Calculated properties

Compound & Symmetry & Case & Functional & Result \\
\hline
NbCo2 & P63/mmc & -1.5% uniaxial strain along [0001], other dimensions held & AM05 & density of states within about 0.4 eV of the Fermi level 1.434 states/eV per atom; spin polarisation near the Fermi level -5.88 %; largest spin moment on one atom 0.607 μB \\
Al2TeO6 & P-31m, no. 162 & ε_biax = -3% in the (11-20) plane & hybrid DFT (HSE06) & calculated smallest direct gap 4.204 eV; hole mass (harmonic mean over directions) 0.984 m_e; energy relative to the unstrained cell 29.64 meV/atom; mean in-plane stress, positive in tension -17.68 GPa \\